First-principles data

| Formula | Symmetry | Functional | Remark | Energy relative to the ordered F-43m structure [meV/atom] |
|---|---|---|---|---|
| CsRbSCl6 | P42/mmc | WC | - | -0.565 |
| tetragonal LuPtBi | No. 131 | r²SCAN | doubtful: it includes the strain energy of another functional's geometry | 338.2 |
| tetragonal PtPdSi | No. 131 | PET-OMat-S (machine-learned potential) | - | 5.416 |
| tetragonal ZrNF | No. 131 | HSE | doubtful: it includes the strain energy of another functional's geometry | 309.6 |
| tetragonal BaSrZrSnO6 | No. 129 | r²SCAN | - | -3.999 |
| tetragonal LiZnN | No. 131 | HSE | doubtful: it includes the strain energy of another functional's geometry | 104.3 |
| InAlSb2 | P-4m2 | PET-OMat-S (machine-learned potential) | - | -6.401 |
| tetragonal ordered Ba0.5Sr0.5Zr0.5Ti0.5O3 | No. 129 | rSCAN | doubtful: it includes the strain energy of another functional's geometry | -4.701 |
| NaBaZrBiO6 | P4/nmm | GGA-PBE | - | -3.794 |
| tetragonal LiAuSb | No. 129 | PET-OMAD-S (machine-learned potential) | - | 127.4 |
| CsRbNaScF6 | P4/nmm | PBE0 | doubtful: it includes the strain energy of another functional's geometry | -2.416 |
| tetragonal NaBaHfBiO6 | No. 129 | GGA-PBE | - | -4.040 |
| tetragonal LiPbTiH6 | No. 129 | vdW-DF-cx | doubtful: it includes the strain energy of another functional's geometry | 29.41 |
| tetragonal LaPbAlTiO6 | No. 129 | SCAN | doubtful: it includes the strain energy of another functional's geometry | 9.287 |
| tetragonal CsRbMnHgF6 | No. 129 | LDA+U | doubtful: it includes the strain energy of another functional's geometry | -7.128 |
| tetragonal SrPbTiSnO6 | No. 129 | HSEsol | doubtful: it includes the strain energy of another functional's geometry | 11.01 |
| tetragonal CsKSnCl6 | No. 129 | GGA-PBEsol | - | -2.956 |
| tetragonal LiCuS | No. 129 | GGA-PBEsol | - | 32.46 |
| cubic MnAuNiIn | No. 215 | GGA-PBE | doubtful: it includes the strain energy of another functional's geometry | 5.946 |
| tetragonal CsRbSnI6 | No. 129 | GGA-PBEsol | - | -0.393 |
| tetragonal ordered Ba0.5Sr0.5Hf0.5Zr0.5O3 | No. 129 | GGA-PBEsol | - | 0.448 |
| tetragonal KSrHfBiO6 | No. 131 | LAK | doubtful: it includes the strain energy of another functional's geometry | 17.78 |
| cubic YScAuGa | No. 215 | WC | doubtful: it includes the strain energy of another functional's geometry | -10.97 |
| orthorhombic TiSiO4 | No. 51 | GGA-PBE | - | 17.28 |